Calculated properties

Cl at the (10-13)[1-210] symmetric tilt grain boundary of hcp Ru, substitutional at a Ru site 1.3 Å from the GB plane, one solute per 0.67 nm² | r2SCAN (remark: this method missed its lab check) | segregation energy from a substitutional site in bulk Ru (negative if bound) -1.41 eV